Computed values

HfCr2N (Cmmm) was studied in PBEsol, where its density of states within about 0.2 eV of the Fermi level equals 0.986 states/eV per atom and its mean Fermi velocity equals 2.169 10⁵ m/s. Sc4Co2NiZn (R-3m) was studied in HSE03, where its density of states within about 0.2 eV of the Fermi level equals 0.569 states/eV per atom. Within MN12-SX, ScPtPd2 (P4/mmm) is found to have a density of states within about 0.2 eV of the Fermi level of 0.334 states/eV per atom and a mean Fermi velocity of 7.259 10⁵ m/s. Within PBEsol, LaTeSe2O (P4/nmm) (+0.75% (001) biaxial strain) is found to have a density of states within about 0.2 eV of the Fermi level of 0.167 states/eV per atom, an energy relative to the unstrained cell of 1.319 meV/atom and a mean in-plane stress, positive in tension of 1.318 GPa. Zr3O (P6322) (-1.5% biaxial strain in the (11-20) plane) was studied in BEEF-vdW, where its density of states within about 0.2 eV of the Fermi level equals 0.662 states/eV per atom, its energy relative to the unstrained cell equals 5.590 meV/atom and its mean in-plane stress, positive in tension equals -3.424 GPa. Si3Ge6C (R3m) (-1% uniaxial strain along [0001]) was studied in r2SCAN, where its density of states within about 0.2 eV of the Fermi level equals 0.053 states/eV per atom, its energy relative to the unstrained cell equals 1.266 meV/atom and its uniaxial stress, positive in tension equals -1.972 GPa. Zn3SnO (Pm-3m) was studied in AM05, where its density of states within about 0.2 eV of the Fermi level equals 0.423 states/eV per atom. Within PBEsol+D3(BJ)-ATM, B11 TiCu (+2.25% shear, axes [001] and [100]) is found to have a density of states within about 0.2 eV of the Fermi level of 0.580 states/eV per atom, a mean Fermi velocity of 4.018 10⁵ m/s, an energy relative to the unstrained cell of 2.280 meV/atom and a shear stress of 2.418 GPa. Within HSE06, TaNiSi3 (P2/m) is found to have a density of states within about 0.2 eV of the Fermi level of 0.351 states/eV per atom. Hf3S2Se2Te2 (P3m1) (+1.8% shear strain between [1-100] and [0001]) was studied in v2-sregTM, where its density of states within about 0.2 eV of the Fermi level equals 0.199 states/eV per atom. Pt2ZnPb2 (P-3m1) was studied in HSE06, where its density of states within about 0.2 eV of the Fermi level equals 0.356 states/eV per atom. Hf2CoAl3 (Cmmm) was studied in PBEsol+SOC, where its density of states within about 0.2 eV of the Fermi level equals 0.733 states/eV per atom. Within LDA, In2GaTe2S (P4mm) is found to have a density of states within about 0.2 eV of the Fermi level of 0.372 states/eV per atom. VNi5Cu2 (I4/mmm) (+2.4% (001) biaxial strain) was studied in LDA, where its density of states within about 0.2 eV of the Fermi level equals 0.647 states/eV per atom. Within PBEsol, InTaNi2 (P4/mmm) (cell parameters taken from AlTaNi2) is found to have a density of states within about 0.2 eV of the Fermi level of 0.727 states/eV per atom, a mean Fermi velocity of 4.654 10⁵ m/s, a shear modulus (Hill average) of 73.60 GPa, a Young's modulus (Hill average) of 204.1 GPa, an elastic constant C11 of 331.7 GPa and an elastic constant C12 of 272.4 GPa. MgAu5Sn (P4/mmm) was studied in r2SCAN, where its density of states within about 0.2 eV of the Fermi level equals 0.354 states/eV per atom. Within HSE06, Ni8Si (I4/mmm) is found to have a density of states within about 0.2 eV of the Fermi level of 0.338 states/eV per atom, a spin polarisation near the Fermi level of -36.87 % and a largest spin moment on one atom of 0.801 μB. Ti5In2 (C2/m) (-1% uniaxial strain along [001]) was studied in r2SCAN, where its density of states within about 0.2 eV of the Fermi level equals 0.898 states/eV per atom, its energy relative to the unstrained cell equals 0.721 meV/atom and its uniaxial stress, positive in tension equals -1.037 GPa. Within HSE06, Fe3GaZn2 (P4/mmm) (remark: doubtful) is found to have a density of states within about 0.2 eV of the Fermi level of 0.256 states/eV per atom and a spin polarisation near the Fermi level of -24.23 %. LuFeSi (P4/nmm) was studied in HSE06, where its density of states within about 0.2 eV of the Fermi level equals 0.484 states/eV per atom. Ti3VC2N2 (R-3m) was studied in PBEsol, where its density of states within about 0.2 eV of the Fermi level equals 0.394 states/eV per atom. Within vdW-DF3-opt1, V2MoCrN4 (P-6m2) is found to have a density of states within about 0.2 eV of the Fermi level of 0.486 states/eV per atom. TiCu2Al (P6_3/mmc) (+0.75% (0001) biaxial strain) was studied in HSE06, where its density of states within about 0.2 eV of the Fermi level equals 0.248 states/eV per atom. Within WC, ScSnN (P-6m2) (at 10 gigapascals) is found to have a density of states within about 0.2 eV of the Fermi level of 0.223 states/eV per atom. Within LDA, Ca5Mg4Al (P4/mmm) is found to have a density of states within about 0.2 eV of the Fermi level of 0.774 states/eV per atom. MnGeN2 (P63/mmc) was studied in MS2, where its density of states within about 0.2 eV of the Fermi level equals 0.290 states/eV per atom, its spin polarisation near the Fermi level equals -7.39 % and its largest spin moment on one atom equals 2.616 μB. In experiments on MnGeN2 (Pna21), the ordered moment is 3.5 μB (for Mn, 298 K). Nb2Mo3N5 (P-6m2) was studied in SCAN, where its density of states within about 0.2 eV of the Fermi level equals 0.412 states/eV per atom. Hg3Be2Te5 (R-3m) was studied in PBEsol (remark: doubtful: the k-mesh, or the interpolation on it, may be too coarse), where its density of states within about 0.2 eV of the Fermi level equals 0.545 states/eV per atom. Within r2SCAN, CoAuCu3In (P3m1) is found to have a density of states within about 0.2 eV of the Fermi level of 0.364 states/eV per atom, a spin polarisation near the Fermi level of -21.18 % and a largest spin moment on one atom of 1.953 μB. Within LDA, LaFeSi (P4/nmm) (+3% biaxial strain in the (100) plane, other dimensions held) is found to have a density of states within about 0.2 eV of the Fermi level of 0.938 states/eV per atom. Within SOGGA, NiAgCu5 (R3m) is found to have a density of states within about 0.2 eV of the Fermi level of 0.452 states/eV per atom. Ta8Co (I4/mmm) (-2% (001) biaxial strain) was studied in r²SCAN+rVV10, where its density of states within about 0.2 eV of the Fermi level equals 0.781 states/eV per atom, its energy relative to the unstrained cell equals 13.01 meV/atom and its mean in-plane stress, positive in tension equals -6.521 GPa.